Computed values

With PBEsol, we obtain for tetragonal PbCaHf2O6 (P4/mmm) an average volume per atom of 13.6 Å^3/atom.
With PET-MAD-S 1.6 (machine-learned potential), we obtain for monoclinic In2Al2N3As (Pm) an average volume per atom of 15.4 Å^3/atom.
Calculations on TiV3O8 (C2/m) with PBEsol yield a longitudinal sound velocity vl (polycrystalline) of 9.215 km/s, a polycrystalline shear wave velocity of 4.950 km/s and a ΘD (elastic) of 768.8 K.
Calculations on monoclinic ScGa4Al3N8 (Pm) with mBJ yield a me* of 0.31 m_0.